Simulation summary

crystal  symmetry  case  method  remark  computed electronic gap between occupied and empty levels [eV]
CoBa2O4  Pnma  neutral oxygen vacancy defect (5-fold site), 28-atom cell  DFT (PBEsol)  not the ground state  0.000
ordered HfS0.5Se1.5  P3m1  bismuth replacing sulfur, 1 in 4  DFT (PBEsol)  -  0.000